DFT results

compound	system	functional	remark	result	lab value
Mo0.25W0.75Se2/ZrS2 heterobilayer	-	r2SCAN+rVV10 with HSE06 band edges	this method failed a lab check: barrier for holes	hole barrier from the lower sheet into the upper -1.578 eV	-
type-B NiSi2 contact on Si(111), NiSi2(111)∥Si(111), with Ge dopant atoms on interfacial Si sites	sheet concentration of 0.49×10¹⁴ atoms/cm²	r2SCAN	an idealized interface; this method failed its lab check	segregation energy (from the interior of Si) -0.01 eV; segregation energy (from the interior of NiSi2) -0.48 eV; shift of the electron barrier (doped less clean) 0.00 eV	-
AgGaS2(103) (I-42d) grown on CuInSe2(103) (I-42d)	-	r2SCAN+rVV10 with HSE06 band edges	not checked against measurements	valence offset (film less substrate) -0.74 eV; conduction offset (film less substrate) 0.79 eV	-
Ag3In deposited on GaAs(110)	-	r2SCAN	-	interface energy 0.74 J/m²	-
a-Ti0.9B0.1O1.42N0.35/GaN gate stack	-	dielectric-dependent PBE0	a learned potential made the glass	theoretical insulator gap 3.515 eV	-
I-42d AgGaS2(103) on I-42d CuAlSe2(103), fit 2	-	HSE06	not checked against measurements	valence offset (film less substrate) -0.60 eV; conduction offset (film less substrate) -0.62 eV	-
P-4m2 AlInP2(100) [zincblende (110)] on F-43m GaAs(110)	-	HSE06	not checked against measurements	valence offset (film less substrate) -0.63 eV; conduction offset (film less substrate) 0.22 eV	the interface of GaAs with In0.5Al0.5P: valence band offset = 0.62 eV (GaAs's edge is the higher), conduction band offset = 0.31 eV (In0.5Al0.5P's edge is the higher)
Zn(0001) coating on sinoite-type Si2N2O(110)	-	r2SCAN+rVV10	this method failed its lab check	work of separation 1.11 J/m²; work of adhesion (at most twice the metal's surface energy) 1.11 J/m²; contact angle 23 degrees	-
crystalline PtRu in contact with a-Al2O3, interfacial oxygen 2 nm⁻²	-	r2SCAN with HSE06 band edges	a learned potential made the glass; doubtful	hole barrier 3.186 eV	-
ZnSnAs2(110) (I-42d) grown on AgInSe2(110) (I-42d)	-	r2SCAN+rVV10 with HSE06 band edges	not checked against measurements	valence offset (film less substrate) 0.54 eV; conduction offset (film less substrate) 0.30 eV	-
amorphous Zr0.8Si0.2O2 on 4H-SiC	-	r2SCAN with hybrid band edges	a learned potential made the glass	hole barrier 2.142 eV	-
Fd-3m C(110) on Pnma MoO3(100)	-	r2SCAN+rVV10	-	shortest distance across 1.39 Å	-
CuInS2(110) (I-42d) grown on ZnSnP2(110) (I-42d)	-	r2SCAN+rVV10	not checked against measurements	valence offset (film less substrate) 0.18 eV; conduction offset (film less substrate) -0.76 eV	-
CdO(100) (Fm-3m) grown on SiO2(100) (P41212)	-	r2SCAN+rVV10 with HSE06 band edges	-	valence offset (film less substrate) 1.58 eV; conduction offset (film less substrate) -5.10 eV	-
a-B0.6Zn0.4O1.3/4H-SiC gate stack	-	dielectric-dependent PBE0	a learned potential made the glass	theoretical insulator gap 6.875 eV	-
I4/mcm CoSn2(101) on P21/c As2Se3(010)	-	r2SCAN+rVV10	this method failed a lab check: work of separation	work of separation 0.49 J/m²	-
Fm-3m PtIn2(111) on Fm-3m ScN(100)	-	r2SCAN+rVV10 with HSE06 band edges	this method failed a lab check: a barrier's change between two metals on one substrate	electron barrier 0.03 eV; hole barrier 0.89 eV	-
FePt(100) (P4/mmm) on a V3Ge(110) (Pm-3n) substrate	-	r2SCAN+rVV10	-	work of separation 6.09 J/m²; shortest distance across 2.40 Å; contact potential 0.80 eV	-
ZnGa2Se4(100) (I-4) grown on ZnGeN2(010) (Pna21)	-	r2SCAN+rVV10 with HSE06 band edges	-	valence offset (film less substrate) -0.60 eV; conduction offset (film less substrate) -1.44 eV	-
I-42d ZnGeP2(110) on F-43m ZnTe(110)	-	r2SCAN+rVV10	-	work of separation 0.59 J/m²; shortest distance across 2.34 Å; interface dipole 0.67 eV	-
Zn(0001) (P63/mmc) on a LaTaO4(001) (P21/c) substrate	-	r2SCAN+rVV10	-	shortest distance across 2.04 Å; interface dipole 1.51 eV	-
Co deposited on AlGaSb2(110)	-	r2SCAN with HSE06 band edges	this method failed a lab check: a barrier's change between two contacts on one III–V crystal; this method failed a lab check: a barrier's change between two nitrides or other such compounds on Si or Ge	electron barrier 0.34 eV; hole barrier 0.51 eV	-
NiSi2 deposited on InAs(100)	-	r2SCAN with HSE06 band edges	this method failed a lab check: a barrier's change between two contacts on one III–V crystal; this method failed a lab check: a barrier's change between two nitrides or other such compounds on Si or Ge	electron barrier -0.47 eV; hole barrier 0.72 eV	-
a-MgSiO3/Si gate stack	-	r2SCAN with hybrid band edges	a learned potential made the glass; this method failed its lab check	electron barrier 2.163 eV; hole barrier 4.581 eV	-